Computed values

BaHF (space group F-43m) by HSE06 hybrid DFT -> theoretical bandgap energy 5.0 eV
RuNi3Ge3Si (space group Pm) by DFT (PBE) -> theoretical bandgap energy 0.0 eV